Relaxed structures from a DFT study of SiH3N(CH3)2 adsorbed on Si-terminated MnP-type RhSi(011) (axes b < a < c) precovered with 3.8 PF3 per nm²

They can include metastable forms and reference structures, such as a clean host or a free molecule. Learned potentials proposed many of the starting structures, and made any amorphous part.

A slab (C2F18H9NP6Rh48Si49), relaxed in rev-vdW-DF2 with the first 48 atoms held:
133
Lattice="13.2151 0 0 -5.5688 11.9845 0 0 0 30" pbc="T T F"
Si 12.645 1.027 6
Si 5.431 1.414 6
Si 7.949 4.023 6
Si 0.735 4.41 6
Si 3.253 7.019 6
Si 9.255 7.406 6
Si -1.443 10.016 6
Si 4.559 10.403 6
Rh 10.353 0.718 6.726
Rh 1.421 2.201 6.726
Rh 5.657 3.714 6.726
Rh 9.94 5.197 6.726
Rh 0.961 6.71 6.726
Rh 5.244 8.194 6.726
Rh -3.735 9.707 6.726
Rh 0.548 11.19 6.726
Rh 3.475 0.243 6.992
Rh 7.711 1.756 6.992
Rh -1.221 3.239 6.992
Rh 3.015 4.752 6.992
Rh 7.298 6.235 6.992
Rh -1.681 7.748 6.992
Rh 2.602 9.231 6.992
Rh 6.838 10.744 6.992
Si 3.701 2.543 7.718
Si 9.702 2.93 7.718
Si -0.995 5.539 7.718
Si 5.006 5.926 7.718
Si 7.524 8.535 7.718
Si 0.31 8.922 7.718
Si 2.828 11.531 7.718
Si -4.386 11.918 7.718
Si 0.161 2.173 8.795
Si 6.162 2.559 8.795
Si 8.68 5.169 8.795
Si 1.466 5.556 8.795
Si 3.984 8.165 8.795
Si -3.23 8.552 8.795
Si -0.712 11.161 8.795
Si 5.289 11.548 8.795
Rh 6.848 0.35 9.521
Rh 11.084 1.863 9.521
Rh 2.152 3.346 9.521
Rh 6.388 4.859 9.521
Rh -2.544 6.343 9.521
Rh 1.692 7.856 9.521
Rh 5.975 9.339 9.521
Rh -3.004 10.852 9.521
Rh 4.216 1.403 9.738
Rh 8.454 2.909 9.729
Rh -0.482 4.397 9.732
Rh 3.759 5.907 9.726
Rh 8.039 7.396 9.729
Rh -0.946 8.909 9.73
Rh 3.345 10.393 9.729
Rh 7.572 11.903 9.736
Si -0.258 6.696 10.449
Si 9.159 0.679 10.52
Si 1.894 1.095 10.53
Si 4.465 3.675 10.495
Si 10.413 4.094 10.529
Si 5.713 7.101 10.532
Si 8.253 9.698 10.478
Si 1.016 10.092 10.533
Si 5.591 0.441 11.629
Si 11.717 0.788 11.64
Si 0.911 3.42 11.616
Si 7.047 3.772 11.612
Si 9.447 6.436 11.627
Si 2.375 6.78 11.607
Si 4.742 9.447 11.644
Si -2.347 9.794 11.639
Rh 3.308 0.189 12.248
Rh 7.728 1.567 12.226
Rh 3.049 4.551 12.201
Rh 7.134 6.178 12.236
Rh -1.666 7.571 12.227
Rh 2.444 9.184 12.216
Rh -1.391 3.173 12.259
Rh 6.837 10.579 12.284
Rh 0.35 5.61 12.451
Rh 8.852 8.625 12.484
Rh 0.68 1.18 12.829
Rh 5.053 2.594 12.816
Rh 9.205 4.198 12.808
Rh 4.492 7.153 12.849
Rh 4.16 11.604 12.835
Si 5.266 4.941 12.945
Rh -0.205 10.122 12.88
Si 9.93 1.974 13.023
Si 2.722 2.366 13.03
Si -1.917 5.358 13.035
Si 0.59 7.896 12.96
Si 6.569 8.338 13.048
Si -4.136 10.916 13.048
Si 1.821 11.332 13.028
P 0.125 1.615 14.93
P 8.627 4.643 14.914
P 5.345 2.069 14.953
P 3.766 6.964 14.961
P -0.885 9.855 14.999
P 4.367 11.145 15.003
F 11.876 1.599 15.545
F 0.546 3.035 15.493
F 7.149 4.628 15.5
F 9.031 6.073 15.461
F 2.38 7.541 15.474
F 4.537 0.86 15.586
F 6.757 1.71 15.575
F 3.578 5.522 15.591
F -1.025 8.388 15.59
F -2.269 10.391 15.556
F 3.491 10.012 15.677
F 5.746 10.757 15.678
F 9.52 0.316 15.998
F 4.911 3.138 16.03
F 0.817 0.747 16.066
F 9.298 3.793 16.07
F 4.695 7.548 16.099
F 0.057 10.415 16.14
H 3.003 0.396 17.812
H -1.406 11.28 18.597
H 0.746 0.612 18.71
C 3.346 0.007 18.785
H 3.759 0.862 19.36
N -3.32 11.336 19.477
C 1.093 0.211 19.677
H -2.023 9.116 19.888
H -5.303 11.628 20.126
H 1.316 1.075 20.337
Si -3.028 10.002 20.542
H 8.889 9.302 20.754
H -2.492 10.39 21.891

A slab (F18P6Rh48Si48), relaxed in rev-vdW-DF2 with the first 48 atoms held:
120
Lattice="13.2151 0 0 -5.5688 11.9845 0 0 0 27.5" pbc="T T F"
Si 12.645 1.027 6
Si 5.431 1.414 6
Si 7.949 4.023 6
Si 0.735 4.41 6
Si 3.253 7.019 6
Si 9.255 7.406 6
Si -1.443 10.016 6
Si 4.559 10.403 6
Rh 10.353 0.718 6.726
Rh 1.421 2.201 6.726
Rh 5.657 3.714 6.726
Rh 9.94 5.197 6.726
Rh 0.961 6.71 6.726
Rh 5.244 8.194 6.726
Rh -3.735 9.707 6.726
Rh 0.548 11.19 6.726
Rh 3.475 0.243 6.992
Rh 7.711 1.756 6.992
Rh -1.221 3.239 6.992
Rh 3.015 4.752 6.992
Rh 7.298 6.235 6.992
Rh -1.681 7.748 6.992
Rh 2.602 9.231 6.992
Rh 6.838 10.744 6.992
Si 3.701 2.543 7.718
Si 9.702 2.93 7.718
Si -0.995 5.539 7.718
Si 5.006 5.926 7.718
Si 7.524 8.535 7.718
Si 0.31 8.922 7.718
Si 2.828 11.531 7.718
Si -4.386 11.918 7.718
Si 0.161 2.173 8.795
Si 6.162 2.559 8.795
Si 8.68 5.169 8.795
Si 1.466 5.556 8.795
Si 3.984 8.165 8.795
Si -3.23 8.552 8.795
Si -0.712 11.161 8.795
Si 5.289 11.548 8.795
Rh 6.848 0.35 9.521
Rh 11.084 1.863 9.521
Rh 2.152 3.346 9.521
Rh 6.388 4.859 9.521
Rh -2.544 6.343 9.521
Rh 1.692 7.856 9.521
Rh 5.975 9.339 9.521
Rh -3.004 10.852 9.521
Rh 4.219 1.403 9.747
Rh 8.447 2.922 9.728
Rh -0.491 4.396 9.725
Rh 3.756 5.91 9.723
Rh 3.341 10.393 9.729
Rh 7.578 11.908 9.725
Rh 8.054 7.406 9.754
Rh -0.969 8.853 9.761
Si 8.28 9.708 10.435
Si 9.131 0.71 10.454
Si 1.909 1.092 10.54
Si 4.465 3.684 10.521
Si 10.414 4.089 10.53
Si 5.759 7.069 10.484
Si -0.247 6.659 10.578
Si 0.98 10.088 10.557
Si 11.773 0.789 11.61
Si 0.909 3.504 11.607
Si 9.454 6.412 11.611
Si 2.315 6.802 11.612
Si 4.761 9.437 11.628
Si -2.228 9.853 11.621
Si 5.621 0.487 11.666
Si 7.037 3.81 11.66
Rh 7.743 1.615 12.249
Rh -1.349 3.178 12.226
Rh 3.022 4.598 12.224
Rh 2.447 9.193 12.215
Rh 6.882 10.555 12.208
Rh 3.333 0.213 12.301
Rh 7.164 6.162 12.297
Rh 4.538 7.169 12.498
Rh 8.863 8.603 12.5
Rh 4.195 11.62 12.463
Rh -1.749 7.647 12.57
Rh 0.684 1.174 12.841
Rh 5.032 2.638 12.817
Rh 9.253 4.163 12.853
Rh 0.372 5.688 12.865
Si 9.99 1.914 12.988
Si 2.692 2.389 12.996
Si 5.239 4.996 13.011
Si -1.918 5.289 13.035
Rh -0.112 10.249 12.993
Si -4.112 10.928 12.963
Si 1.941 11.368 12.992
Si 0.627 8.018 13.062
Si 6.548 8.347 13.054
P -2.815 8.074 14.539
P -0.091 1.171 14.934
P 5.151 2.316 15.018
P 1.081 5.247 14.953
P 8.926 4.116 15.074
F 9.166 7.272 15.14
F -3.107 9.485 15.223
P 0.033 10.278 15.268
F 11.995 0.154 15.375
F 1.682 3.86 15.454
F 2.242 6.17 15.496
F -0.733 2.461 15.595
F 4.252 1.233 15.745
F -1.807 7.612 15.689
F 6.498 2.011 15.775
F 9.051 2.736 15.844
F 7.644 4.675 15.811
F 1.14 11.284 15.82
F 4.704 3.557 15.896
F 10.022 4.869 15.937
F 0.669 8.968 15.916
F 0.948 0.851 16.081
F 0.073 5.452 16.15
F -1.033 10.555 16.395
